ZrW5N6 [C2/m, No. 12]; PBEsol; density of states within about 0.4 eV of the Fermi energy 0.428 states/eV per atom
BaPbFeBiO6 [F-43m], no spin; PBE (remark: doubtful); density of states within about 0.4 eV of the Fermi energy 0.856 states/eV per atom
Co3NiSi8 [I4/mmm, No. 139], +2% biaxial (001) strain at constant perpendicular cell length; PBE; density of states within about 0.4 eV of the Fermi energy 0.297 states/eV per atom; strain energy 11.42 meV/atom; half-trace of the in-plane stress tensor (compression negative) 6.872 GPa
CdSn5O6 [Pm], at 2.5 GPa; r²SCAN+D3(BJ); density of states within about 0.4 eV of the Fermi energy 0.064 states/eV per atom
KCo2Mg9 [P6/mmm], on the lattice of KCo2In9; PBEsol; density of states within about 0.4 eV of the Fermi energy 0.681 states/eV per atom
LaIr3GeSi [P6/mmm]; r2SCAN; density of states within about 0.4 eV of the Fermi energy 0.276 states/eV per atom
hexagonal Mg2Ni [P6222], -1% uniaxial strain along [0001]; LDA; density of states within about 0.4 eV of the Fermi energy 0.453 states/eV per atom; strain energy 0.680 meV/atom; uniaxial stress (tension positive) -1.325 GPa
PtNi2GeSi2 [Pmm2, No. 25], 16 GPa; PBE; density of states within about 0.4 eV of the Fermi energy 0.259 states/eV per atom
NbWMo2S8 [Pmm2, No. 25], uniaxial strain ∥ [100]: +2.4%; LDA; density of states within about 0.4 eV of the Fermi energy 0.299 states/eV per atom
CdGeAs2 [Amm2, No. 38], under biaxial strain of +1% in the (001) plane; r2SCAN; density of states within about 0.4 eV of the Fermi energy 0.269 states/eV per atom
Y5Sb3 [P6_3/mcm, No. 193], uniaxial strain ∥ [1-100]: +1%; LDA; density of states within about 0.4 eV of the Fermi energy 0.772 states/eV per atom
Ge3N2P2 [Pm, No. 6], under biaxial strain of -1% in the (001) plane; PBE; density of states within about 0.4 eV of the Fermi energy 0.123 states/eV per atom; half-trace of the in-plane stress tensor (compression negative) -1.901 GPa
NbRe3S6Se2 [P3m1, No. 156]; LDA; density of states within about 0.4 eV of the Fermi energy 0.724 states/eV per atom
W4Mo2Ir3Ag3 [Pm, No. 6], under biaxial strain of -3% in the (001) plane; r2SCAN; density of states within about 0.4 eV of the Fermi energy 0.584 states/eV per atom; strain energy 45.40 meV/atom; half-trace of the in-plane stress tensor (compression negative) -15.30 GPa
In3Al3N4P2 [P3m1, No. 156]; r2SCAN; density of states within about 0.4 eV of the Fermi energy 0.064 states/eV per atom
CuGaCr4S8 [F-43m], +1% uniaxial strain along [111]; PBE (remark: doubtful); density of states within about 0.4 eV of the Fermi energy 0.110 states/eV per atom; spin polarization around the Fermi energy 41.55 %; uniaxial stress (tension positive) 1.298 GPa
Sr2Cu3InO7 [Pmmm, No. 47], 8 GPa; r2SCAN; density of states within about 0.4 eV of the Fermi energy 0.196 states/eV per atom
Mg2LaNi9 [R-3m], -1% biaxial strain in the (0001) plane; optB88-vdW; density of states within about 0.4 eV of the Fermi energy 0.982 states/eV per atom; largest on-site spin moment 0.189 μB
ordered Ta0.5Nb0.5P [P3m1, No. 156]; LAK; density of states within about 0.4 eV of the Fermi energy 0.516 states/eV per atom
NbW2O8 [Cmmm, No. 65]; PW91; density of states within about 0.4 eV of the Fermi energy 0.148 states/eV per atom
δ-MoN [P6_3mc, No. 186], under biaxial strain of +1% in the (0001) plane; r2SCAN; density of states within about 0.4 eV of the Fermi energy 0.378 states/eV per atom
Ti8Si5Ge3 [Pm], +2% biaxial strain in the (001) plane; PBEsol; density of states within about 0.4 eV of the Fermi energy 0.623 states/eV per atom; strain energy 5.286 meV/atom; half-trace of the in-plane stress tensor (compression negative) 1.543 GPa
W3NbS4Te4 [P3m1, No. 156]; LDA (remark: doubtful); density of states within about 0.4 eV of the Fermi energy 0.265 states/eV per atom
Fe2PtNi9 [P4/mmm], -2% uniaxial strain along [100]; LDA; density of states within about 0.4 eV of the Fermi energy 1.137 states/eV per atom; spin polarization around the Fermi energy -50.45 %; largest on-site spin moment 2.768 μB
NbSTe [P3m1, No. 156], ordered P3m1 structure with 20% unlike-atom pairs; LDA (remark: doubtful); density of states within about 0.4 eV of the Fermi energy 0.755 states/eV per atom
ZrTiMo4N6 [P-3m1, No. 164], under biaxial strain of +1.5% in the (0001) plane; PBEsol; density of states within about 0.4 eV of the Fermi energy 0.387 states/eV per atom; strain energy 8.567 meV/atom; half-trace of the in-plane stress tensor (compression negative) 8.943 GPa
PbIn4Te7 [P-3m1, No. 164]; r2SCAN; density of states within about 0.4 eV of the Fermi energy 0.262 states/eV per atom
ZrSi5C3Ge3 [Pm, No. 6], 4 GPa; PBE; density of states within about 0.4 eV of the Fermi energy 0.292 states/eV per atom
W5Mo2N7 [P-6m2, No. 187]; LDA; density of states within about 0.4 eV of the Fermi energy 0.517 states/eV per atom
V2TaNbS8 [C2/m, No. 12]; LDA; density of states within about 0.4 eV of the Fermi energy 0.673 states/eV per atom
Ruddlesden–Popper Sr3Ru2O7 [I4/mmm, No. 139]; LAK; density of states within about 0.4 eV of the Fermi energy 0.223 states/eV per atom; spin polarization around the Fermi energy -84.74 %; largest on-site spin moment 1.452 μB
MnFePtPd [P4mm, No. 99]; PBE; density of states within about 0.4 eV of the Fermi energy 0.837 states/eV per atom; largest on-site spin moment 3.826 μB